Simulation summary

Formula, Space group, Case, Method, Remark, Formation energy [eV]
ordered Ga0.5Al0.5P0.5Sb0.5, #160, "neutral Ga vacancy (V_{Ga}), biaxial ε∥ = -2.25%, (0001) plane in the ordered lattice's basis, cell size 28 atoms, μi at pure-element values", RPBE, doubtful: it includes the strain energy of another functional's geometry, 1.63
Fe6PtAu, #123, "neutral Fe vacancy (V_{Fe}) (next to 8 Fe and 4 Pt), 32-atom supercell, referenced to the pure elements", DFT (PBEsol), -, 1.75
AlInGaPSb2, P21, "neutral Ga vacancy, 24-atom cell, from the pure elements", PET-OMAD-S (machine-learned potential), -, 2.08
VTaC2, P4/mmm, "neutral V-on-Ta antisite, 32-atom cell, from the pure elements", DFT (PBE), doubtful: it includes the strain energy of another functional's geometry, 0.06